First-principles data

Compound & Case & Functional & Remark & Result \\
\hline
amorphous HfO$_{2}$ surface at a coverage of 6.7 OH per nm² & surface O atom (bonded to 2 H and Hf; donating an H bond to O; 0.1 Å below the adsorbate-free surface's top heavy atom) beside reacted SiI4 (split into I3Si (on O) and I (on Hf)), 0.84 nm⁻² coverage & r²SCAN ΔSCF on r²SCAN+rVV10 geometries & its lab check passed, but had no case like this; one small patch, and a learned potential made the glass; other products may be lower & core-level O 1s binding energy (from the vacuum level of the adsorbate-free surface, calibrated to one measured line) 538.51 eV; core-level O 1s binding-energy shift (relative to the substrate's own line) 4.16 eV; initial-state part of the O 1s shift (relative to the substrate's own line) 2.36 eV; final-state (screening) part of the O 1s shift (relative to the substrate's own line) 1.80 eV \\
α-cristobalite SiO2(101) with 4.9 single silanols per nm² & surface O atom (bonded to Si, and to Si of the adsorbate; 0.3 Å below the adsorbate-free surface's top heavy atom) beside the adsorbed product of the step O-SiHMe(OEt)* + O3 → O-SiMe(OEt)(OOOH)* (earlier: SiHMe(OEt)2 binds at O-H and loses OEt as EtOH), coverage 0.61 per nm² & HSE06 ΔSCF on r²SCAN+rVV10 geometries & its lab check passed, but had no case like this; the product may have lower forms & core-level O 1s binding energy (from the vacuum level of the adsorbate-free surface, calibrated to one measured line) 538.05 eV; core-level O 1s binding-energy shift (relative to the substrate's own line) 0.09 eV \\
hydroxylated α-Al2O3(0001), with 15.3 bridging OH per nm² & surface O atom (bonded to H and 2 Al, and to W of the adsorbate; donating 2 H bonds to O; 0.1 Å below the adsorbate-free surface's top heavy atom; one of 2 alike) beside the adsorbed product of the step O-WCl4* + H2O → O-WCl3(OH)* + HCl (earlier: WCl5 binds at O-H and loses Cl as HCl), coverage 0.73 per nm² & HSE06 ΔSCF on r²SCAN+rVV10 geometries & its lab check passed, but had no case like this; the product may have lower forms & core-level O 1s binding energy (from the vacuum level of the adsorbate-free surface, calibrated to one measured line) 535.88 eV; core-level O 1s binding-energy shift (relative to the substrate's own line) 1.72 eV \\